Calculations on rhombohedral KClF6 (R-3) (+2.25% uniaxial strain along [11-20]) with WC yield a calculated smallest valence-to-conduction band gap at the same k-point of 3.362 eV.

With WC, we obtain for rhombohedral KAg2Cu3P2 (R-3m) (remark: doubtful: it includes the strain energy of another functional's geometry) an enthalpy of formation of -0.08 eV/atom.